Computed values

| compound | symmetry | system | method | remark | result |
|---|---|---|---|---|---|
| SbNbS4 | P-6m2 | phosphorus on the sulfur site (next to 3 Sb), 1 out of 16 | GGA-PBE | - | density of states within about 0.4 eV of the Fermi level 0.526 states/eV per atom |
| TiTaC2 | R-3m | Zr substituting for Ta, 1 in 8 | GGA-PBEsol | - | density of states within about 0.4 eV of the Fermi level 0.274 states/eV per atom |
| NbWV2O8 | Cmm2 | neutral vanadium monovacancy (site 1 of 2), calculated in a cell of 24 atoms | GGA-PBE | - | density of states within about 0.4 eV of the Fermi level 0.356 states/eV per atom; spin polarisation near the Fermi level 73.28 %; net spin moment of the cell 4.989 μB; largest spin moment on one atom 1.469 μB |
| TiNb3C2N2 | P3m1 | - | r²SCAN | - | density of states within about 0.4 eV of the Fermi level 0.473 states/eV per atom |
| NbWSe4 | P-6m2 | neutral hydrogen interstitial defect, calculated in a cell of 24 atoms | optB88-vdW | - | density of states within about 0.4 eV of the Fermi level 0.308 states/eV per atom |
| C15 ThIr2 | - | lutetium on the thorium site, 1 out of 8 | GGA-PBEsol | - | density of states within about 0.4 eV of the Fermi level 0.832 states/eV per atom |
| LiPtGa2 | Fm-3m | Mg substituting for Ga, 1 in 16 | GGA-PBE | - | density of states within about 0.4 eV of the Fermi level 0.233 states/eV per atom |
| TaTi3Si4 | Pmmm | arsenic on the silicon site (site 2 of 2), As doping level: 25% | SCAN | - | density of states within about 0.4 eV of the Fermi level 0.498 states/eV per atom |
| NaAgSc2Te2Se2 | P4/mmm | - | MS2 | - | density of states within about 0.4 eV of the Fermi level 0.251 states/eV per atom |
| CuSnO2 | Pm | neutral tin monovacancy (site 3 of 3), calculated in a cell of 24 atoms | GGA-PBE | - | density of states within about 0.4 eV of the Fermi level 0.421 states/eV per atom |
| Ti5CN4 | C2/m | neutral nitrogen monovacancy (site 1 of 2), calculated in a cell of 30 atoms | r²SCAN | - | density of states within about 0.4 eV of the Fermi level 0.362 states/eV per atom |
| Ge2InSbTe5 | P3m1 | Bi substituting for Te (site 2 of 5), 20% Bi | LDA | - | density of states within about 0.4 eV of the Fermi level 0.415 states/eV per atom |
| HfZrWMo3 | R3m | - | r²SCAN | - | density of states within about 0.4 eV of the Fermi level 0.500 states/eV per atom |
| TiPt3SSe7 | Pm | - | GGA-PBE | doubtful | density of states within about 0.4 eV of the Fermi level 0.224 states/eV per atom |
| TiAg | P4/nmm | - | r²SCAN | - | density of states within about 0.4 eV of the Fermi level 0.448 states/eV per atom |
| Zr3Nb2Ga3 | P63/mcm | tin on the gallium site, 1 out of 12 | GGA-PBEsol | - | density of states within about 0.4 eV of the Fermi level 0.621 states/eV per atom |